According to HSE06, Mo on Al's site near the interface of amorphous Al2O3 on amorphous InGaZnO4 (0.6 Å into the amorphous Al2O3 from interface 2, at a site bonded to 4 O) (remark: one site in one model; includes a wider rearrangement of the stack; not converged with the cell's size; an unsure charge correction; this method missed its lab check; includes rebonding) has a vertical level above valence band of amorphous InGaZnO4 (charge +2 to +3) of 1.10 eV, a relaxation energy after the vertical transition (charge +2 to +3) of 1.47 eV and a mass-weighted displacement ΔQ between the charge states (+3/+2) of 7.6 amu^½ Å.